Computed values

| Compound | System | Theory | Length of the new Zr-Ge bond in the product [Å] |
|---|---|---|---|
| 2×1-reconstructed Ge(100) with each dimer atom terminated by one H | reaction Ge-H* + Zr(NMe2)4 → Ge-Zr(NMe2)3* + HNMe2 (ligand exchange on a hydrogen-ended surface), A = 1.28 nm² per surface cell | r²SCAN+rVV10 | 2.83 |